compound  case  theory  remark  binding energy (positive if bound) relative to interstitial F 5.2 Å into the amorphous Al2O3 (Fermi level at the CBM of Al0.25Ga0.75N) [eV]
O vacancy with added F near the interface of Al2O3 on Al0.25Ga0.75N(0001)  Al₀.₂₅Ga₀.₇₅N(0001)/a-Al₂O₃, Ga face, interface 1, distance 0.8 Å into a-Al₂O₃  r²SCAN  one site in one model; not checked against measurements  0.02